DFT results

1. Al4TeSeS2 in P3m1: PBE+D3(BJ) lowest optical phonon frequency at Γ (imaginary shown as negative) 22.71 cm-1
2. Sr₂HgB₂O₆ in No. 166, (0001) biaxial strain, ε_∥ = -3%, ε_⊥ = 0: PBEsol calculated direct band gap 1.708 eV
3. NiAg in No. 166: r²SCAN (remark: doubtful) near-Fermi-level density of states (DOS, window half-width ≈ 0.2 eV) 0.891 states/eV per atom, spin polarisation in the vicinity of the Fermi level -64.58 %
4. Ga₂TeSe, ultrathin sheet, uniaxial ε = +2% along the shortest lattice translation: HSE06@PBE calculated direct band gap 1.736 eV
5. ZrTi₂O₆ in No. 5, +0.75% isotropic strain within the (100) plane: rigid-ion Morse (force field) (remark: doubtful) strain energy E_s 0.617 meV per atom, mean in-plane normal stress in the tension-positive convention 0.603 GPa
6. LiAlPtSn in F-43m, on the lattice of LiMgPtSn: PBEsol elastic stiffness constant C44 23.70 GPa, VRH Poisson's ratio 0.412, v_L (polycrystal) 3.648 km s⁻¹, shear sound speed (polycrystalline) 1.409 km s⁻¹, θ_D from elastic constants 186.9 K
7. ZrSi₅C₆ in No. 156, lattice parameters set to TiSi₅C₆ values: PBEsol lowest optical phonon frequency at Γ (imaginary shown as negative) -41.33 cm-1
8. InGaPAs in Pmm2, -0.5% biaxial strain in the (100) plane: PBE a-axis lattice constant 4.124 Å, lattice parameter b 4.117 Å, c-axis length 5.851 Å, density 4.855 g/cm³, ⟨d_NN⟩ 2.480 Å, min. P–1NN distance 2.435 Å
9. TiSnS₄, ultrathin sheet: rVV10 (remark: doubtful: the gap is so narrow that the bands may be crossed or inverted) calculated energy gap 0.0 eV
10. TiSiN2O in Cc: B3LYP calculated direct band gap 4.127 eV
11. MoIn4 in Immm: PBEsol near-Fermi-level density of states (DOS, window half-width ≈ 0.2 eV) 0.602 states/eV per atom, spin polarisation in the vicinity of the Fermi level -2.45 %, highest spin moment of any atom 1.001 μ_B
12. TaRuN₂ in No. 174, pressure: 1.5 GPa: LDA calculated energy gap 0.0 eV